DFT results

1. hexagonal Ca2Cl3Br(11-20) slab (P-6m2, hexagonal), thickness t = 11.8 Å: r2SCAN theoretical smallest direct gap 4.741 eV
2. alpha-Al2O3 (R-3c), N substituting for O, 1 in 24: LDA net spin moment of the cell 1 μB, largest spin moment on one atom 0.540 μB
3. trigonal LaAl2Pb2 (P-3m1, trigonal): SevenNet-0 (machine-learned potential) lowest optical phonon at the zone centre (negative if imaginary) 46.37 cm⁻¹
4. rhombohedral Cd2SSe(11-20) slab (R-3m, rhombohedral), thickness t = 4.0 Å: r2SCAN (remark: doubtful: it includes the strain energy of another functional's geometry) surface energy 0.5 J/m²
5. wurtzite CdS (P63mc), Ga substituting for Cd, 1 in 18: MACE-MPA-0 (machine-learned potential) substitution energy 0.2 eV
6. orthorhombic Ca2AgGa(010) slab (Amm2, orthorhombic), thickness t = 8.2 Å: PBEsol surface energy 0.8 J/m²
7. cubic Mo6RhNi (Pm-3, cubic): vdW-DF-cx volume 15 Å³ per atom
8. In4Te5S, sheet: PET-OMAD-S (machine-learned potential) (remark: doubtful: the cell and its end members may not have kept one structure) energy of mixing from In2S3 and In2Te3 as such sheets 45.94 meV/atom
9. monoclinic SnSiGe(010) slab (Cm, monoclinic), film thickness: 4.2 Å, termination: H: PBE electron affinity 3.1 eV
10. HfZr4O10 (I4/m): r2SCAN (remark: doubtful) hole mass (harmonic mean over directions) 0.711 m_e
11. Mo(110) slab, thickness t = 11.0 Å: LDA surface energy 3.3 J/m² [lab value: Mo (bcc, Im-3m): mean surface energy = 2.2 J/m²]
12. Sb, (0001) film, about 7 Å thick, with Bi for the outermost Sb: LDA+SOC (remark: doubtful) work function 4.0 eV
13. Cd4Te3Se (P-43m): rSCAN (remark: doubtful: it includes the strain energy of another functional's geometry) energy of mixing from CdTe and CdSe in the F-43m structure 10.91 meV/atom
14. SrSi2, film, in (001) orientation,, about 8 Å thick, with germanium in place of the outermost silicon: r²SCAN+D3(BJ) work function 3.7 eV
15. SrAlSnH (P3m1), (11-20) surface, 8.9 Å film: LDA theoretical band gap 0.4 eV
16. WMoSe3Te (Pmc21), sheet, 1 layer: HSE06@PBE (remark: doubtful) ionization potential 5.4 eV
17. PbCdS2 (R-3m): PBEsol lattice constant a 4.000 Å, lattice constant c 19.54 Å
18. orthorhombic Ga2AlN3(010) slab (Imm2, orthorhombic), thickness t = 18.9 Å: PBE ionization potential 5.8 eV
19. monoclinic Cu2Cd3Sn3O8 (C2, monoclinic), Ag_Sn defect (site 2 of 2), site fraction 1/6: PBEsol substitution energy 1.3 eV
20. rhombohedral Sb2Se3, two-dimensional (2D) nanosheet, 2 ML: PBE+D4 electron affinity 4.9 eV [lab value: Sb2Se3 (Pnma): electron affinity = 4.15 eV]
21. trigonal In2AlP3 (P-3m1, trigonal), v_In (q = 0) defect, 24-atom supercell, referenced to the pure elements: PET-MAD-S 1.6 (machine-learned potential) defect formation energy 2.8 eV
22. Ni3Sn (P63/mmc), (0001) surface, 6.3 Å film: LDA work function 4.8 eV
23. SnHfO3, two-dimensional (2D) nanosheet: MS2 ionization potential 5.7 eV
24. tetragonal BeZnO2(110) slab (I-42d, tetragonal), thickness t = 6.0 Å: HSE06@PBE electron affinity 3.2 eV